C40 WSi2: theory against experiment

Lattice constant a: calculated: GGA-PBE 4.614 Å; r2SCAN meta-GGA 4.58 Å; GGA-PBEsol 4.583 Å | measured: 4.614 Å (hexagonal); 4.61 Å (hexagonal C40)
Density: calculated: GGA-PBEsol 9.945 g/cm³; GGA-PBE 9.757 g/cm³; r2SCAN meta-GGA 9.948 g/cm³ | measured: 10.12 g/cm³ (CrSi2 type (C40), X-ray density)
Lattice constant c: calculated: GGA-PBEsol 6.611 Å; r2SCAN meta-GGA 6.61 Å; GGA-PBE 6.646 Å | measured: 6.414 Å (CrSi2 type, hexagonal, 300 K); 6.415 Å (hexagonal C40)